Simulation summary

At the HSE06 on r2SCAN geometries level, the nearest metal to an H on metal at an O vacancy holding one H (charge -1; with two electrons trapped on metals) in InGaZnO₄ quenched into the amorphous state at 3 K ps⁻¹ (remark: such values missed their lab check; a learned potential made the glass; most sites may ionize in a larger cell; some sites include a lasting rearrangement of the glass; most sites are probably less stable than at charge +1) shows an average absolute value of e²qQ/h (C_Q) for ⁷¹Ga at 7 such sites occupied by gallium of 23.4 MHz, a ⁷¹Ga QCC magnitude (C_Q), min. of 7 sites where the metal is Ga of 12.5 MHz, a maximum absolute ⁷¹Ga quadrupolar coupling constant C_Q among 7 sites where that atom is Ga of 31.4 MHz and a site-to-site variation (1σ) in the magnitude of the ⁷¹Ga nuclear quadrupole coupling constant C_Q among 7 gallium sites of 6.6 MHz.

According to r²SCAN, Be at the Cu/TiN coincidence phase boundary with (111) planes facing each other and N-terminated TiN (one impurity atom per 0.66 nm², near-coincidence match of 4:3 surface cells, in-plane rotation 30°, misfit accommodated by straining TiN -2.4% and -2.4%) (remark: not checked against measurements; an idealized interface, with no sites tried inside the TiN) has a lowest segregation energy, referenced to a substitutional site in bulk Cu (negative values favour segregation) of -0.91 eV.

According to HSE, the S(Si)–Se(Si) complex in Si (N↑ − N↓ equivalent to 0 μB at q = +2 and 1 μB at q = +1) (remark: such energies were too low in their lab check) has a vertical emission energy for recombination of a conduction band electron with the defect in charge state +2 of 0.34 eV, a vertical electron photoionization energy of the defect in charge state +1 of 0.38 eV, a vertical PL energy, valence band hole captured by the defect at q = +1 of 0.76 eV and an E_opt (vertical), hole photoionization to the valence band from charge +2 of 0.80 eV.

According to G0W0@ωB97X-D3(BJ)//ωB97X-D3(BJ), gaseous P(NMe2) (name: (dimethylamido)phosphorus) (remark: not checked against measurements) has a binding energy of occupied level 10, counted from the highest, with levels of like energy grouped of 22.0 eV, a binding energy of occupied level 11, counted from the highest, with levels of like energy grouped of 23.6 eV and a binding energy of occupied level 12, counted from the highest, with levels of like energy grouped of 28.7 eV.

At the PBEsol ΔSCF on r2SCAN+rVV10 geometries level, a surface Ti atom (bonded to 5 N, and to C of the adsorbate; 0.1 Å below the adsorbate-free surface's top heavy atom) beside intact adsorbed CH2 on clean (100)-oriented TiN surface (adsorbed at a surface density of 0.86 × 10¹⁴ per cm²) (remark: its lab check passed, but had no case like this; its calibration, in a metal, may not carry over) shows a Ti 2p3/2 BE (vs. E_F, one-point calibration to experiment) of 454.84 eV.

According to RPBE on rescaled rev-vdW-DF2 geometries, Rh in place of one Pd atom 3.9 Å below the Pd(100) surface (remark: the same calculation in rev-vdW-DF2 missed its lab check on pure metals) has an E_f(Rh_Pd) with respect to solid Rh and Pd of 0.26 eV.

According to RPBE//r2SCAN+rVV10, the reaction H(g) → H(surface) on H adsorbed on clean Au(100), coverage 8.9 nm⁻² (1.34 nm² supercell) (remark: r2SCAN+rVV10 missed its lab check) has an integral reaction energy at this coverage, averaged from zero coverage of -2.02 eV.

At the r2SCAN+rVV10 on r2SCAN geometries level, an excess Ga atom in non-crystalline Y₂O₃ (+3 charge state, average over supercells) (remark: not checked against measurements; a learned potential made the glass) shows a migration energy barrier to a distance of 10 Å, referenced to the lowest site of 4.28 eV.

At the GGA-PBEsol level, Si substituting for Al at the coincidence interface of Al3Sc(111) with Si-terminated 3C-SiC(111) (one solute atom per 1.16 nm², matched at 4:13 surface cells, rotated by 13.9°, SiC strained by 4.1% and 4.1%) (remark: the same calculation in r2SCAN missed its lab check; an idealized interface, with no sites tried inside the SiC; the conductor would break within itself first; includes a transfer of charge that parted faces wouldn't have) shows a Rice-Wang embrittlement energy per solute atom, signed negative for embrittlers and positive for cohesion enhancers, solute ending up on the SiC fracture surface of 0.30 eV.

According to optB88-vdW//rev-vdW-DF2, RhCl₃* on Si-terminated RhSi(011) (MnP prototype, b < a < c) at a preadsorbed I coverage of 8.2 nm⁻² (supercell area of 1.58 nm²) (remark: the same calculation in rev-vdW-DF2 missed its lab check on clean surfaces; the layer rearranges into a higher form than its reference, and a lower one may exist) has an adsorption energy ΔE_ads (exothermic negative) of -2.68 eV.

At the r2SCAN molecular dynamics level, the recoil ejection of W from the surface of pristine W(211) (W PKA (outermost, 8 W–W bonds to the surface), E_PKA = 10.59 eV at 0° to the outward normal, 0.98 nm² cell, 0 K, 1 trajectory) shows a potential energy change at 16.35 fs of 1.60 eV, a potential energy change at 35.12 fs of 3.94 eV, a potential energy change at 53.43 fs of 5.55 eV, a potential energy change at 79.5 fs of 7.08 eV, a potential energy change at 111.63 fs of 8.28 eV and a potential energy change at 147.63 fs of 9.01 eV.

At the r2SCAN+rVV10 level, graphene (free-standing) with a six-atom, single-ring hole whose 6 rim atoms each bear one H, plus one C atom (at the TS for diffusion through the layer) (remark: changing places with one of the sheet's atoms may be far easier) shows a guest–midplane distance of 1.49 Å, a C Bader charge of 0.01 e, a magnetic moment on C within the projector augmented-wave sphere of 0.00 μB, a shortest distance from the guest C to the sheet's C of 1.43 Å, a largest shift in position of a sheet atom of 1.30 Å and a substrate deformation energy of 2.77 eV.

According to harmonic transition-state theory on rev-vdW-DF2, the reaction Hf(NH)Br* + H* → Hf(NH)* + HBr* on Hf/N-terminated HfN(100) (remark: this method missed its lab check on barriers; freeing the products takes more than this barrier; probably too high; only an estimate, as no saddle converged; a reactant or product has no intact minimum) has a log10 of the forward rate coefficient in s⁻¹ per surface site at 200 °C, for unit coverages of the reactants of -22.8, a log10 of the forward rate coefficient in s⁻¹ per surface site at 300 °C, for unit coverages of the reactants of -16.2 and a log10 of the forward rate coefficient in s⁻¹ per surface site at 400 °C, for unit coverages of the reactants of -11.6.

At the r2SCAN on r2SCAN+rVV10 geometries level, a Si atom (bonded to 3 C and N) of intact adsorbed SiMe3(NMe2) on (100)-oriented Si₀.₅Ge₀.₅ with a bare surface (tilted dimers, p(2×2) superstructure) (adsorbed at a surface density of 0.82 × 10¹⁴ per cm²) (remark: one random arrangement of the alloy) shows a ground-state Bader charge of Si of 2.83 e, a final-state partial charge on Si from Bader analysis, including the charge of the core hole of 1.96 e and a core-hole-induced increase in the adsorbate's Bader electron count (overestimates CT) of 0.16.

According to HSE, Asᵢ in Zn₄SeS₃ (space group P4̄3m) (alloy with an ordered atomic arrangement) (remark: a lower state may be missing; the guest may have taken a host atom's site; the host's gap may be too narrow; this method missed its lab check) has a (+/3+) level relative to the valence band maximum of 0.62 eV and a (+/3+) level's depth below the conduction band minimum of 2.41 eV.

According to ωB97M-V/C-PCM//B3LYP-D4, the aqueous cleavage of the Ti-O bond of TiF3-OSi(OH)3 (a cluster model of a silicate of Ti) by OH⁻ (3 further explicit waters, etchant at 1 mol/L, hydrolysis) (remark: this method missed its lab check; includes the metal's uptake of water; the metal may hold too few waters; forms with a further bridge, which can be much lower, were left out) has a Gibbs energy change ΔG for forming the prereaction complex from the separated reactants at 25 °C of -125.4 kJ/mol, a G(TS) − ΣG(isolated reactants) for Ti–O bond cleavage at 25 °C of -93.9 kJ/mol and a relative Gibbs energy of the post-reaction complex (25 °C, separated reactants as zero) of -108.9 kJ/mol.